DFT results

Within HSE, BaBiO(AsO₄) (C2/m, #12) is found to have a calculated band gap of 4.26 eV.
Within r²SCAN+U+rVV10, RbCoIrCl₆ (C2, #5) is found to have a calculated band gap of 2.26 eV.
Within r²SCAN+rVV10, CsNa₃Sr₄Cl₁₂ (Im-3, #204) is found to have a calculated band gap of 5.79 eV.
Cs₂RbIrO₄ (I-4m2, #119) was studied in HSE, where its calculated band gap equals 1.75 eV.
Li₂PaPuSe₄ (P2/m, #10) was studied in HSE, where its calculated band gap equals 0.00 eV.
ZrIrIn₂ (Cmcm, #63) was studied in r²SCAN, where its calculated band gap equals 0.00 eV.
Within HSE, C₁₇H₁₂ClNO₅ (P-1, #2) is found to have a calculated band gap of 3.68 eV.
CsCdAuS₂ (Cmme, #67) was studied in GW (G0W0 from r²SCAN), where its calculated band gap equals 3.65 eV. Measurements on CsCdAuS2 (orthorhombic) find a band gap of 3.06 eV.